Computed values

NiPt<sub>2</sub>Sn<sub>8</sub> (space group P-1) by r²SCAN -> density of states at the Fermi energy 0.35 per eV per atom
La<sub>2</sub>MgGa<sub>6</sub> (space group P-3m1) by r²SCAN -> density of states at the Fermi energy 0.30 per eV per atom
Ba<sub>2</sub>Au<sub>3</sub>Ga<sub>4</sub>Sb (space group P-4m2) by r²SCAN -> density of states at the Fermi energy 0.33 per eV per atom
Sc<sub>3</sub>RuZn<sub>8</sub> (space group R3m) by r²SCAN -> density of states at the Fermi energy 0.45 per eV per atom
CaU<sub>3</sub>P<sub>4</sub> (space group Cmmm) by r²SCAN -> density of states at the Fermi energy 0.74 per eV per atom
Ti4SnC2P (space group P-6m2) by r²SCAN -> density of states at the Fermi energy 0.29 per eV per atom
Y<sub>4</sub>PdSn<sub>8</sub> (space group Pmm2) by r²SCAN -> density of states at the Fermi energy 0.33 per eV per atom
Zr<sub>2</sub>ZnN (space group P6<sub>3</sub>/mmc) by r²SCAN -> density of states at the Fermi energy 0.38 per eV per atom
Ce2Np2S7 (space group Imm2) by r²SCAN -> density of states at the Fermi energy 0.77 per eV per atom
Au<sub>5</sub>AlSn<sub>2</sub> (space group C2/m) by r²SCAN -> density of states at the Fermi energy 0.32 per eV per atom
Sc4InSnC2 (space group P-6m2) by r²SCAN -> density of states at the Fermi energy 0.19 per eV per atom
Y2MgAg5 (space group I4/mmm) by r²SCAN -> density of states at the Fermi energy 0.45 per eV per atom
ordered In<sub>3.5</sub>Ga<sub>0.5</sub>Bi (space group C2/c) by r2SCAN+rVV10 -> density of states at the Fermi energy 0.40 per eV per atom
MnP<sub>3</sub> (space group Pnma) by r²SCAN -> density of states at the Fermi energy 0.40 per eV per atom
CaNi6Sb4 (space group P-6m2) by r²SCAN -> density of states at the Fermi energy 0.46 per eV per atom
LaY<sub>3</sub>Co (space group Pm-3m) by r²SCAN -> density of states at the Fermi energy 1.17 per eV per atom
Ca<sub>2</sub>Cu<sub>3</sub>Zn<sub>4</sub>Al (space group P-4m2) by r²SCAN -> density of states at the Fermi energy 0.46 per eV per atom
VCu<sub>2</sub>Zn<sub>3</sub> (space group P4/mmm) by r²SCAN -> density of states at the Fermi energy 0.23 per eV per atom
Ag<sub>5</sub>SiS<sub>4</sub> (space group Pmmn) by r²SCAN -> density of states at the Fermi energy 0.23 per eV per atom
Sr2CaPd4As3 (space group P-4m2) by r²SCAN -> density of states at the Fermi energy 0.46 per eV per atom
BiFeSe (space group Pbca) by r²SCAN -> density of states at the Fermi energy 0.53 per eV per atom
ZrCuP (space group P4/nmm) by r²SCAN -> density of states at the Fermi energy 0.20 per eV per atom
La2AuGa3 (space group Fmmm) by r²SCAN -> density of states at the Fermi energy 0.66 per eV per atom
CaMgAg<sub>4</sub>Al<sub>2</sub> (space group R-3m) by r²SCAN -> density of states at the Fermi energy 0.34 per eV per atom